Computed values

When the band of the Sn-O stretch of OH bonded to Hf and Sn (one mode per cell) at the reacting site after the step Sn-O-H* + HfCl4 → Sn-O-HfCl3* + HCl (earlier: SnCl4 binds at O-H and loses Cl as HCl, then H2O replaces the grafted group's Cl with OH, releasing HCl (three times)) on α-cristobalite SiO2(101) with 4.9 single silanols per nm² (1.6 nm² cell) is calculated with PBEsol (remark: such values missed their lab check in r2SCAN+rVV10; the product may have lower forms; less sure, as it couples to atoms that were held), the harmonic wavenumber is 484 cm-1.
When lone hafnium atom on a free-standing one-layer 1H-MoSe2 membrane with a small pore of two neighbouring missing Se columns is calculated with HSE06+rVV10 on r2SCAN+rVV10 geometries (remark: not checked against measurements; leaving the opening costs more; at its deepest site the atom has taken the place of one Mo, which it pushed off), the barrier to pass through the sheet from its deepest site is 1.71 eV.
When wurtzite GaN co-doped with Ca (8.33% of cation sites) and Sn (8.33% of cation sites) (zero pressure, one Ga40Ca4Sn4N48 SQS) is calculated with r2SCAN+rVV10, the mean bond length of Ca is 2.256 Å.
We ran LAK on r2SCAN geometries on an O atom (bonded to 1 Ga and 3 Zn; 3.06 Å from the defect) at an O vacancy (charge 0; the missing O was bonded to 1 Ga and 2 Zn; nearest metals Zn at 1.3 Å, Ga at 1.6 Å, Ga at 2.8 Å, Zn at 2.9 Å and Zn at 3.4 Å) in amorphous 1:3:6 indium-gallium-zinc oxide (remark: such values missed their lab check; a learned potential made the glass; the sign means little, as η is near 1) and found that its quadrupole coupling C_Q of ¹⁷O is 2.73 MHz.
We ran r2SCAN on HSE06 geometries on a lanthanum atom occupying a zirconium lattice site adjacent to a lanthanum atom occupying a zirconium lattice site in baddeleyite (zirconia) (charge -1, spin 1/2, about C1 symmetry, nucleus: Zr with 7 O at 2.07 to 2.20 Å, 2.18 Å from the atom with the most spin) (remark: this charge is never the stable one; the isotropic part lacks core polarization; in a test radical the isotropic part was over 25% off the all-electron value) and found that its axial ⁹¹Zr hyperfine coupling b (A∥ = a + 2b) is -0.57 MHz.
We ran r2SCAN on an O vacancy holding one H (charge 0; as H on metal; the missing O was bonded to 2 Ga and 2 Zn; nearest metals Zn at 1.9 Å, Ga at 2.0 Å, Zn at 2.4 Å, Ga at 2.4 Å and Zn at 3.4 Å) in amorphous Ga-Zn oxide (Ga:Zn = 2:1) (remark: not checked against measurements; a learned potential made the glass; it may ionize in a larger cell; this form is never the stable one in HSE06) and found that its standard deviation of the whole ESR pattern from In, Ga and H hyperfine splittings is 114.7 mT, its standard deviation of the whole ESR pattern from In, Ga and H hyperfine splittings (without the nucleus that adds most) is 11.2 mT and its participation ratio of the spin (as a share of a cell of about 170 atoms) is 0.038.
We ran r2SCAN on B at the Σ11 (113)[1-10] symmetric tilt grain boundary in fcc Au (one solute atom per 0.71 nm²) (remark: only its sign was checked against measurements) and found that its Rice-Wang change in the work of separation per solute atom (negative if embrittling) (solute at its most stable site on either fracture surface) is -0.54 eV and its change in the work of separation per area (solute at its most stable site on either fracture surface) is -0.12 J/m².
We ran r2SCAN+rVV10 on a surface O atom (bonded to H and Hf; 0.4 Å above the adsorbate-free surface's top heavy atom) beside intact adsorbed Ti(OMe)4 on hydroxylated monoclinic HfO2(-111) surface (2.3 terminal OH/nm², 2.3 bridging OH/nm²) (surface coverage 0.76 nm⁻²) (remark: a bond of the surface opens) and found that its bond length O-H is 0.96 Å and its bond length O-Hf is 2.03 Å.
We ran ωB97M-V//ωB97X-D3(BJ) on the gas-phase proton-transfer reaction SiH2ClCH3 + H2 → SiH3Cl + CH4 (remark: this method missed its lab check on activation energies) and found that its activation enthalpy at 298 K (from separated reactants, singlet path) is 276.0 kJ/mol.
We ran optB88-vdW//rev-vdW-DF2 on Co(iPr-amd)2 adsorbed on Si-terminated CoSi2(111) precovered with 4.0 CH3 per nm² (1.49 nm² cell, iPr-amd: N,N'-diisopropylacetamidinate) (remark: the same calculation in rev-vdW-DF2 missed its lab check on clean surfaces; it binds differently on the clean surface) and found that its change in adsorption energy from the clean surface (positive if weaker) is 1.14 eV.
When Bi_4 supported on non-terminated Si(100) with a p(2×2) buckled-dimer structure (most stable isomer lying flat on the surface) is calculated with r2SCAN+rVV10, the shortest Bi-Bi distance within the cluster is 3.01 Å, the shortest distance to a surface Si atom is 2.67 Å, the net Bader charge on the cluster is 0.20 e, the net Hirshfeld spin moment on the cluster is 0.0 μB and the adhesion energy against the free cluster frozen in this shape (positive if bound) is 8.13 eV.
When hydrogen in an interstitial position adjacent to antisite silicon on the hafnium sublattice in zircon-type hafnium silicate (charge 0, spin 1/2, about C1 symmetry, nucleus: Hf with 8 O at 2.07 to 2.27 Å, 6.97 Å from the atom with the most spin) is calculated with r2SCAN on HSE06 geometries (remark: this charge is never the stable one; the isotropic part lacks core polarization), the isotropic ¹⁷⁷Hf hyperfine coupling a is 2.17 MHz and the axial ¹⁷⁷Hf hyperfine coupling b (A∥ = a + 2b) is 0.12 MHz.
When a single iron adatom at an A-type step, with its square microfacet, on Re(0001) is calculated with RPBE, the energy at the step's foot relative to the terrace is -0.769 eV.
We ran r2SCAN-D4/SMD//B3LYP-D4 on the cleavage of the In–O bond of the indium silicate cluster model In(OH)2(H2O)-OSi(OH)3 by OH⁻ in water (1 M etchant, +3 explicit H2O, hydrolytic cleavage) (remark: this method missed its lab check; includes the metal's uptake of water; the metal may hold too few waters; forms with a further bridge, which can be much lower, were left out) and found that its Gibbs energy of the product complex relative to the separated reactants (25 °C) is -61.2 kJ/mol.
When the aqueous-phase hydrolysis of the Sc-O linkage by water in the Sc(OH)2(H2O)-OSc(OH)2(H2O) cluster representing Sc2O3 (neat H₂O, hydrolytic route, 3 added explicit H₂O) is calculated with ωB97M-V/SMD//B3LYP-D4 (remark: this method missed its lab check; the metal has fewer neighbors than in many solids, so may react far more easily than its film; the metal may hold too few waters; ωB97M-V's barriers on metals are below measured ones; forms with a further bridge, which can be much lower, were left out), the Gibbs energy barrier at 25 °C (largest rise from the reactants or any minimum reached first) is 38.5 kJ/mol and the log10 of the Eyring rate per bond in s⁻¹ (25 °C, in pure water) is 6.0.
When a Ga atom (bonded to 4 O at 1.83 to 1.90 Å) in amorphous In-Ga-Zn oxide (In:Ga:Zn = 5:1:6) (defect-free, quenched sample 5) is calculated with LAK on r2SCAN geometries (remark: such values missed their lab check; a learned potential made the glass), the quadrupole coupling C_Q of ⁷¹Ga is -10.3 MHz.